Computed values

When the reaction BCl3 → BCl2* + Cl* (with further changes of bonds, opening one of the surface's Si-Ge bonds) on Si₀.₅Ge₀.₅(100)-2×1 surface with one chlorine atom bonded to each end of every dimer (slab cell with a surface area of 1.22 nm²) is calculated with r2SCAN+rVV10 (remark: this method missed its lab check on barriers; one random arrangement of the alloy), the Ea from the adsorbed state is 1.93 eV and the apparent activation energy relative to the separated reactants is 1.67 eV.
When the reaction triazole → C2H2N3* + H* (by N-H scission, with the H going to the surface's N; triazole = 1,2,4-triazole) on bare TiN(100) (1.16 nm² cell) is calculated with rev-vdW-DF2//r2SCAN+rVV10 (remark: r2SCAN+rVV10 missed its lab check on barriers), the Ea from the adsorbed state is 0.30 eV and the apparent activation energy relative to the separated reactants is -0.73 eV.
When the reaction O-Hf(NEtMe)3* + glycol → O-Hf(NEtMe)2(OCH2CH2OH)* + HNEtMe (co-reactant's ligand exchange; following O-H* + Hf(NEtMe)4 → O-Hf(NEtMe)3* + HNEtMe; the grafted Hf is bonded to one O and one OH of the surface) on α-cristobalite SiO2(101) with 4.9 single silanols per nm² (1.63 nm² cell) is calculated with HSE06-D3(BJ)//r2SCAN+rVV10 (remark: r2SCAN+rVV10 missed its lab check on barriers), the activation barrier from the adsorbed state is 0.29 eV, the TS energy vs. separated reactants is -0.69 eV, the ΔE‡_rev (adsorbed products) is 1.12 eV and the energetic span δE, max(Ej − Ei) with state j after state i, desorption included is 0.94 eV.
We ran optB88-vdW//r2SCAN+rVV10 on the reaction Ru(dmbd)(CO)2* + H2 → RuH(CO)2(dmbd·H)* (and then RuC8H12O2 leaves to the gas) on amorphous HfO₂ (6.7 OH/nm²) after the reaction Ru(dmbd)(CO)₃ → Ru(dmbd)(CO)₂* + CO (slab cell with a surface area of 1.19 nm²) (remark: not checked against measurements; one patch of a glass that a learned potential made; the precursor's own reaction is doubtful; the saddle may be that of another motion) and found that its Ea from the adsorbed state is 0.78 eV and its apparent activation energy relative to the separated reactants is 0.68 eV.
We ran HSE06-D3(BJ)//r2SCAN+rVV10 on the reaction (O)2Zr(NEtMe)2* + H2O → (O)2Zr(NEtMe)(OH)* + HNEtMe (co-reactant's ligand exchange; following O-H* + Zr(NEtMe)4 → O-Zr(NEtMe)3* + HNEtMe and then O-H* + O-Zr(NEtMe)3* → (O)2Zr(NEtMe)2* + HNEtMe; the grafted Zr is bonded to four O of the surface) on hydroxylated m-ZrO₂(1̄11) with 4.5 bridging OH groups per nm² (lateral cell area of 1.33 nm²) (remark: r2SCAN+rVV10 missed its lab check on barriers; the reference surface relaxed to a lower form) and found that its activation barrier relative to an intermediate is 0.30 eV, its TS energy vs. separated reactants is -1.12 eV, its Eb,rev from an intermediate state is 0.34 eV and its energetic span δE, max(Ej − Ei) with state j after state i, desorption included is 2.28 eV.
When the etch step (*N)2SiF2 + H2O(g) → (*N)SiF2(OH) + *NH (H2O breaking the Si-N back bond; once the site has reacted with 1 HF; the site also has a dative bond to *NH2) on β-phase Si₃N₄(0001) with mixed surface termination, 6.0 NH₂ plus 6.0 NH per nm² (A = 1.50 nm² per surface cell) is calculated with ωB97M-V//r2SCAN+rVV10 (remark: r2SCAN+rVV10 missed its lab check on barriers; a higher saddle may lie on the way), the intrinsic activation energy (relative to the adsorbed reactant) is 1.14 eV, the ETS relative to the separated reactants is 0.58 eV and the transition-state energy relative to the final state, ETS − EFS is 1.18 eV.
When the reaction Ge-H* + HfCl4 → Ge-Cl* + HfHCl3 (ligand's swap with surface hydrogen) on germanium (100)-(2×1) surface, dimer dangling bonds each saturated by one H (lateral cell area of 1.28 nm²) is calculated with ωB97M-V//r2SCAN+rVV10 (remark: not checked against measurements), the activation barrier from the adsorbed state is 1.36 eV, the TS energy vs. separated reactants is 0.69 eV, the ΔE‡_rev (adsorbed products) is 0.27 eV and the energetic span δE, max(Ej − Ei) with state j after state i, desorption included is 1.93 eV.
We ran ωB97M-V//r2SCAN+rVV10 on the etch step (*Si)2SiF2 + HF(g) + NH3(g) → (*Si)SiF3 + *SiH + NH3(g) (HF breaking the Si-Si back bond, with NH3 as the proton's relay; once the site has reacted with 1 HF) on Si(111) capped by a monolayer of H, one on each topmost Si (A = 1.15 nm² per surface cell) (remark: r2SCAN+rVV10 missed its lab check on barriers) and found that its activation energy from an intermediate is 0.76 eV, its ETS relative to the separated reactants is -0.15 eV, its barrier for the reverse step, starting from the adsorbed products is 1.40 eV and its highest overall barrier between any state and a later state, with the desorption step counted is 0.76 eV.
When the reaction C2H2(g) → C2H2* (addition to dangling bonds; one C atom bonds to each site) at the two atoms of one dimer (bare Si and bare Si) on otherwise H-covered 3C-SiC(001)-2×1 (lateral cell area of 1.52 nm²) is calculated with r2SCAN+rVV10 (remark: this method missed its lab check on barriers; a barrierless path may exist; the saddle may be that of another motion), the activation barrier from the adsorbed state is 0.00 eV, the TS energy vs. separated reactants is -1.42 eV and the reverse barrier height Eb,rev is 2.21 eV.
When the reaction SiMe3Cl → SiMe3* + Cl* (SiMe3Cl = chlorotrimethylsilane) on amorphous Al2O3 with 7.2 OH per nm² (1.11 nm² cell) is calculated with optB88-vdW//r2SCAN+rVV10 (remark: r2SCAN+rVV10 missed its lab check on barriers; one patch of a glass that a learned potential made; the slab has a lower form), the Ea from the adsorbed state is 1.16 eV and the apparent activation energy relative to the separated reactants is 0.30 eV.
We ran rev-vdW-DF2//r2SCAN+rVV10 on the reaction GaCH3(g) + H* → GaH(CH3)* (insertion in a surface bond) at a surface In atom on H-covered InN(0001) (H on three top atoms in four, 1.30 nm² cell) (remark: not checked against measurements) and found that its activation barrier from the adsorbed state is 0.87 eV, its TS energy vs. separated reactants is -1.29 eV and its reverse barrier height Eb,rev is 0.34 eV.
We ran ωB97M-V//r2SCAN+rVV10 on the reaction NH2* → NH* + H* (decomposition of an adsorbed fragment; the group's H moves to a surface N atom that is three or more bonds from its site, and its N atom bonds to a surface Al atom that is two bonds from its site) at two bonded surface atoms (Al-NH2 and N-H) on otherwise clean AlN(10-10) (1.23 nm² cell) (remark: r2SCAN+rVV10 missed its lab check on barriers) and found that its activation barrier relative to an intermediate is 1.71 eV and its reverse barrier height Eb,rev is 0.99 eV.